r2SCAN on r2SCAN+rVV10 geometries predicts that the reaction Si-O + H2S → Si-SH + H-O of one molecule with one Si-O bond in organosilicate glass (SiCOH) with two methyl groups to three Si (modelled as Si27C18O45H54) (at one 1.64 Å bond picked for a low product, with the attacked Si bonded to 3 O and 1 C, and the leaving O to 2 Si at an angle of 134° to the bond) (remark: barely checked against measurements; the glass is a bond-switching model; probably about 0.2 eV too low, to judge by coupled cluster on molecules) has a reaction barrier measured from the molecule's most stable state beside the bond of 2.05 eV.

r2SCAN+rVV10 predicts that polar Pca2₁ Hf0.25Zr0.75O2 containing Ca on 3.12% of cation sites together with compensating O-site vacancies on 1.56% of O sites (σ = 0, single SQS configuration, Zr24Hf7CaO63) has an orientationally averaged static dielectric constant, clamped cell of 24.1, a clamped static relative permittivity along a (long axis) of 20.7, an ε_22(0), electronic plus ionic, at fixed strain of 25.3 and a static dielectric constant along the polar c axis at fixed strain of 26.3.

RPBE + transition-state theory with r2SCAN vibrations gives the Cu adatom on Al-terminated θ-CuAl2(211) (unreconstructed, termination with the lowest surface energy) (remark: the same calculation in r2SCAN missed its lab check on pure metals' adatoms; a lower path may exist; this ideal face wouldn't be stable in equilibrium) a log₁₀(D_∥ / cm² s⁻¹) of the defect at 300 °C, parallel to [-111] of -9.3.

HSE06 on r2SCAN geometries predicts that an O atom (bonded to 3 In and 1 Zn; 2.86 Å from the defect) at an O vacancy holding one H (charge -1; as H on metal; the missing O was bonded to 1 In and 3 Zn; nearest metals Zn at 1.6 Å, Zn at 1.8 Å, In at 2.0 Å, Zn at 2.2 Å and Zn at 3.1 Å) in amorphous indium gallium zinc oxide with an atomic ratio of In:Ga:Zn = 5:1:6 (remark: such values missed their lab check; a learned potential made the glass; it may ionize in a larger cell; metals trap two of the electrons, and in HSE06 such forms are almost never as stable as charge +1; the sign means little, as η is near 1) has a ¹⁷O NMR quadrupolar coupling parameter C_Q of 1.46 MHz.